Computed values

With rev-vdW-DF2, we obtain for the elementary step COOH* → CO* + OH* on the Ru/Si-terminated (110) surface of RuSi in the CsCl structure type a r(C···O) of the scissile bond in the transition structure of 1.78 Å, a transition-state imaginary-mode wavenumber with immobile slab atoms, sign dropped of 260 cm^-1, a net Bader charge on the adsorbate in the activated complex of -0.51 e and a change in forward activation energy on including zero-point energy of -0.09 eV.

Calculations on the bond scission of adsorbed CH3C(N)CHO that gives CH3C(CH)N* and O* on copper (111) with rev-vdW-DF2 yield a r(C···O) of the scissile bond in the transition structure of 2.03 Å, a transition-state imaginary-mode wavenumber with immobile slab atoms, sign dropped of 355 cm^-1, a net Bader charge on the adsorbate in the activated complex of -1.49 e and a change in forward activation energy on including zero-point energy of -0.08 eV.

With rev-vdW-DF2, we obtain for the bond scission of adsorbed CH2CO that gives CH2C* and O* on molybdenum (110) a r(C···O) of the scissile bond in the transition structure of 1.79 Å, a transition-state imaginary-mode wavenumber with immobile slab atoms, sign dropped of 494 cm^-1, a net Bader charge on the adsorbate in the activated complex of -1.43 e and a change in forward activation energy on including zero-point energy of -0.06 eV.

With rev-vdW-DF2, we obtain for the reaction COOH* → CO* + OH* on N-terminated ε-TaN(10-11) a r(C···O) of the scissile bond in the transition structure of 2.00 Å, a transition-state imaginary-mode wavenumber with immobile slab atoms, sign dropped of 309 cm^-1, a net Bader charge on the adsorbate in the activated complex of -1.47 e and a change in forward activation energy on including zero-point energy of -0.08 eV.

With rev-vdW-DF2, we obtain for the reaction CCO* → C2* + O* on Ru(10-15) a r(C···O) of the scissile bond in the transition structure of 1.93 Å, a transition-state imaginary-mode wavenumber with immobile slab atoms, sign dropped of 469 cm^-1, a net Bader charge on the adsorbate in the activated complex of -1.34 e and a change in forward activation energy on including zero-point energy of -0.05 eV.

Calculations on the decomposition of surface-bound COOH to surface-bound CO and OH on aluminum-terminated Al3Ti(110) with rev-vdW-DF2 yield a r(C···O) of the scissile bond in the transition structure of 1.72 Å, a transition-state imaginary-mode wavenumber with immobile slab atoms, sign dropped of 308 cm^-1, a net Bader charge on the adsorbate in the activated complex of -1.55 e and a change in forward activation energy on including zero-point energy of -0.10 eV.

With rev-vdW-DF2, we obtain for the reaction COH* → OH* + C* on Si-terminated hexagonal MoSi2(10-11) a r(C···O) of the scissile bond in the transition structure of 1.83 Å, a transition-state imaginary-mode wavenumber with immobile slab atoms, sign dropped of 271 cm^-1, a net Bader charge on the adsorbate in the activated complex of -2.16 e and a change in forward activation energy on including zero-point energy of -0.05 eV.

With rev-vdW-DF2, we obtain for the elementary step CH3OH* + * → CH3* + OH* on Ir(211) a r(C···O) of the scissile bond in the transition structure of 2.13 Å, a transition-state imaginary-mode wavenumber with immobile slab atoms, sign dropped of 517 cm^-1, a net Bader charge on the adsorbate in the activated complex of -0.12 e and a change in forward activation energy on including zero-point energy of -0.13 eV.